Calculated properties

tetragonal SnZrTi2O8 (tin zirconium titanium oxide) (space group P422) was studied in LAK, where its volume equals 10.7 Å³ per atom.
orthorhombic K2BaIrO5 (potassium barium iridium oxide) (space group Immm) ((001) in-plane biaxial strain of -0.5%) was studied in r2SCAN meta-GGA, where its volume equals 15.8 Å³ per atom.
Y2CuZn4Ga3 (space group P-4m2) (+1% biaxial strain in the (100) plane) was studied in r²SCAN+SOC, where its calculated band gap equals 0.00 eV.
monoclinic ordered Zr2Te2.5S0.5 (space group C2/m) ((010) in-plane biaxial strain of -3%) was studied in r2SCAN meta-GGA, where its lattice constant a equals 17.02 Å, its lattice constant b equals 3.975 Å, its lattice constant c equals 7.771 Å, its density equals 6.694 g/cm³, its mean distance to the nearest neighbour equals 2.708 Å and its shortest distance from S to its first shell of neighbours equals 2.491 Å.
NbRu4Al3 (space group P4/mmm) was studied in PET-OMAD-S (machine-learned potential), where its lowest optical phonon at the zone centre (negative if imaginary) equals 144.8 cm⁻¹.
Within optPBE-vdW, Zr5Ni4Al (space group P4/m) (-0.8% uniaxial strain along [110]) is found to have a density of states within about 0.2 eV of the Fermi level of 0.717 states/eV per atom.
PdGeTe3 (space group C2/m) was studied in r²SCAN+rVV10, where its onset of strong absorption (10 per μm) equals 1.333 eV, its reflectance at 589 nm equals 47.75 %, its refractive index at 589 nm equals 3.614, its extinction coefficient at 589 nm equals 2.526, its refractive index at 193 nm equals 1.566 and its extinction coefficient at 193 nm equals 1.954.
orthorhombic Au6InSb (gold indium antimonide) (space group Pmm2) was studied in DFT-LDA, where its calculated band gap equals 0.00 eV.
Within TPSS, trigonal Ga3In3P2As4 (space group P3m1) (remark: doubtful: the gap is so narrow that the bands may be crossed or inverted) is found to have a calculated band gap of 0.14 eV.
Within r2SCAN meta-GGA, hexagonal La-Pd-Pb compound LaPdPb (space group P-6m2) is found to have a formation energy of -0.83 eV per atom.
Within DFT (PBEsol), trigonal GeC (space group P3m1) (under an applied pressure of 10 GPa) (remark: without LO-TO splitting) is found to have a highest zone-center phonon frequency of 829 cm⁻¹.
tetragonal Cu2MnHfS4 (copper manganese hafnium sulfide) (space group I-42m) (ε_biax = +2% in the (010) plane, all other strains zero) was studied in r2SCAN meta-GGA, where its net magnetic moment equals 0.00 μB per atom.
Within r²SCANh, CoRh3Sb4P4 (space group P1) is found to have a calculated band gap of 0.79 eV.
Within r2SCAN meta-GGA, NiCoSe3 (space group Cmc21) is found to have a volume of 16.8 Å³ per atom.
Within HSE06 hybrid DFT, tetragonal Cs-Sr-Bi compound CsSrBi (space group P4/nmm) is found to have a lattice constant a of 5.798 Å, a lattice constant c of 9.051 Å, a density of 4.688 g/cm³, a mean distance to the nearest neighbour of 3.580 Å, a shortest distance from Bi to its first shell of neighbours of 3.402 Å and a longest distance from Bi to its first shell of neighbours of 3.402 Å.
Within HSE06 hybrid DFT, trigonal RbCoBiCl6 (rubidium cobalt bismuth chloride) (space group P312) ((10-11)-layered antiferromagnetic order) is found to have a largest spin moment on one atom of 2.698 μB.
Within PET-MAD-S 1.6 (machine-learned potential), trigonal CsHgScF6 (cesium mercury scandium fluoride) (space group P312) is found to have a lowest optical phonon at the zone centre (negative if imaginary) of 46.75 cm⁻¹.
Within DFT (PBEsol), orthorhombic Co-Ni-Sn compound Co5NiSn6 (space group Cmmm) is found to have a net magnetic moment of 0.18 μB per atom.
M-type TaLuO4 (space group C2/c) (ε_biax = +1% in the (001) plane, all other strains zero) was studied in SOGGA11 (remark: doubtful), where its mean electron effective mass equals 1.60 electron masses.
Within DD-PBE0, cubic ZnTe (zinc telluride) (space group F-43m) (+1.12% [110]/[001] shear strain) is found to have a calculated band gap of 1.79 eV. Experiment gives unstrained ZnTe (zincblende, F-43m) a band gap of 2.28 eV (300 K).
Ta5Ni (space group Cmmm) was studied in r2SCAN meta-GGA, where its volume equals 16.8 Å³ per atom.
Within HSE06 hybrid DFT, orthorhombic Ti-Co-Cu compound Ti5Co6Cu (space group Immm) ([001] axis strained uniaxially by +1.5%) is found to have a calculated band gap of 0.00 eV.
Within WC, orthorhombic Nb-Ir compound NbIr (space group Pmma) is found to have a reflectance at 589 nm of 58.42 %, a refractive index at 589 nm of 3.933, an extinction coefficient at 589 nm of 3.674, a refractive index at 193 nm of 1.260 and an extinction coefficient at 193 nm of 2.799.
MgAu2CoC (space group P4/mmm) (on the lattice of MgRh2CoC) was studied in DFT (PBEsol), where its density of states within about 0.2 eV of the Fermi level equals 0.565 states/eV per atom, its spin polarisation near the Fermi level equals -40.25 %, its shear modulus (Hill average) equals 68.51 GPa, its Young's modulus (Hill average) equals 190.6 GPa, its elastic constant C11 equals 583.0 GPa and its elastic constant C12 equals 230.4 GPa.